Calculated properties

Crystal & Symmetry & System & Method & Formation energy with Fermi level in mid gap [eV] \\
\hline
chalcopyrite ZnSiP₂ & No. 122 & V(Zn) center, in the growth environment that most promotes this defect & r²SCAN with HSE06 band edges & 1.78 \\